{"formula": "In₄N₂PAs", "sg": "Pmm2, No. 25", "case": "at 1.5 GPa", "xc": "HSE06 hybrid DFT", "theoretical Eg [eV]": 0.00}
{"formula": "SrMgSi", "sg": "Pnma, No. 62", "case": "-2% uniaxial strain along [100]", "xc": "DFT (PBEsol)", "theoretical Eg [eV]": 0.00}
{"formula": "ZrNiAs", "sg": "Cmcm, No. 63", "xc": "SCAN+rVV10", "theoretical Eg [eV]": 0.00}
{"formula": "KAcCl₄", "sg": "Fd3̄m, No. 227", "xc": "DFT (PBEsol)", "theoretical Eg [eV]": 3.96}
{"formula": "ordered Cs₀.₅Na₀.₅Br", "sg": "P4/nmm, No. 129", "case": "on the lattice of CsAgBr2", "xc": "HSE06 hybrid DFT", "theoretical Eg [eV]": 5.23}
{"formula": "C₄H₆N₂Te₃", "sg": "P2₁/c, No. 14", "xc": "HSE06+D3", "theoretical Eg [eV]": 2.24}
{"formula": "Ba₂ZnO₂Cl₂", "sg": "C2/m, No. 12", "xc": "HSE06 hybrid DFT", "remark": "doubtful: two programs disagree under PBEsol", "theoretical Eg [eV]": 5.45}
{"formula": "Li₂AgAsI₆", "sg": "R3̄, No. 148", "case": "at 4 GPa", "xc": "PBEsol+D3", "theoretical Eg [eV]": 1.77}
{"formula": "In₅N₃As₂", "sg": "R3m, No. 160", "case": "on the lattice of In5N3P2", "xc": "DFT (PBEsol)", "theoretical Eg [eV]": 0.00}
{"formula": "Y₅ScPt₃Pd₃", "sg": "Imm2, No. 44", "xc": "r2SCAN+SOC", "theoretical Eg [eV]": 0.00}
{"formula": "HfTa₃Nb₂Ru₆", "sg": "P4mm, No. 99", "xc": "BEEF-vdW", "theoretical Eg [eV]": 0.00}
{"formula": "SiH₄", "sg": "I4̄3m, No. 217", "xc": "vdW-DF2", "theoretical Eg [eV]": 7.01}
{"formula": "Co₂Fe₂Ni₃", "sg": "Cm, No. 8", "case": "on the lattice of Co2Pd2Ni3", "xc": "r2SCAN meta-GGA", "theoretical Eg [eV]": 0.00}
{"formula": "C₁₃H₁₁Br₂N₂Sb", "sg": "Cm, No. 8", "xc": "DD-RSH-CAM", "theoretical Eg [eV]": 4.39}
{"formula": "Ga4NP2As", "sg": "P3m1", "case": "P3m1 order with 30% unlike pairs", "xc": "HSE06 hybrid DFT", "theoretical Eg [eV]": 0.00}
{"formula": "Hf₂SnSSe₅", "sg": "P3m1, No. 156", "case": "+2% biaxial strain in the (0001) plane, other dimensions held", "xc": "r2SCAN0", "theoretical Eg [eV]": 2.10}
{"formula": "Pd2CoNi4", "sg": "Imm2", "case": "on the lattice of Fe2CoNi4", "xc": "HSE12s", "theoretical Eg [eV]": 0.00}
{"formula": "CoB", "sg": "P-6m2", "xc": "HSE06 hybrid DFT", "theoretical Eg [eV]": 0.00, "experimental value": "CoB (Pnma): band gap = 0 eV (a metal, no gap)"}
{"formula": "InPd₄BiSb₂", "sg": "Cm, No. 8", "case": "Imm2 order", "xc": "r2SCAN meta-GGA", "theoretical Eg [eV]": 0.00}
{"formula": "Fe4Ni5", "sg": "I4/mmm", "xc": "MS0", "theoretical Eg [eV]": 0.00}
{"formula": "Zr₃Ni₄Sb₂As₂", "sg": "I4̄2m, No. 121", "xc": "HSE06 hybrid DFT", "theoretical Eg [eV]": 0.77}
{"formula": "SiO2", "sg": "P21/c", "case": "-0.75% biaxial strain in the (100) plane", "xc": "HSE06 hybrid DFT", "theoretical Eg [eV]": 7.42, "experimental value": "unstrained SiO2 (quartz, P3121): band gap = 9.0 eV (approximate)"}
{"formula": "In₂Se", "sg": "Pn3̄m, No. 224", "xc": "WC", "theoretical Eg [eV]": 0.00}
{"formula": "Co₇Au₂", "sg": "P3̄1m, No. 162", "xc": "rMS-RPBEl", "theoretical Eg [eV]": 0.00}